Computed values

bare Ru(0001), reaction HfCl4 → HfCl3* + Cl* at a full inhibitor layer of iodoethane (bound by EtI → C2H4* + I* + ½ H2; 2.5 per nm²), less one molecule per cell,, 1.57 nm² cell, gas at 10 Pa / transition-state theory on optB88-vdW//r2SCAN+rVV10 (remark: not checked against measurements; from a constrained structure, not a true saddle; with estimated vibrations) / Arrhenius activation energy of the reaction from the adsorbed state (250 °C) 0.50 eV / log10 of the rate constant of the reaction from the adsorbed state in s⁻¹ (250 °C) 8.3 / log10 of the reverse rate constant in s⁻¹ (250 °C) 9.3 / log10 of the forward rate per site in s⁻¹, ignoring the reverse reaction (250 °C) 4.1